Compound; Symmetry; System; Functional; Remark; Result
yttrium dicarbide; #191; in the YB2 lattice; PBEsol; -; "mean nearest-neighbour (NN) spacing 2.156 angstrom; average distance from the C site to its 3 nearest neighbors 1.890 angstrom"
LuTlS2; #166; uniaxially strained by +1% along [0001]; MACE-MPA-0 (machine-learned potential); -; cell volume per atom 26 Å^3/atom
alpha-quartz silicon dioxide; #154; uniaxially strained by -1.2% along [0001]; PBE; -; average Poisson strain 0.123 %
ordered Ga0.5Al1.5O3; #6; -; PBE; -; cell volume per atom 10 Å^3/atom
tantalum mononitride; #194; -; r2SCAN; -; electronic DOS in a window of about ±0.2 eV centered on the Fermi energy 0.237 states/eV per atom
Sc2Ge2Se5; P-3m1; -; PBE; -; theoretical Eg (direct) 0.765 eV
TaAs2; I4/mmm; -; r2SCAN; doubtful: it includes the strain energy of another functional's geometry; formation energy from the elements -0.2 eV atom⁻¹
InSc2Y3N6; #6; -; PBE; -; hole conductivity effective mass (directional harmonic mean) 0.444 m_0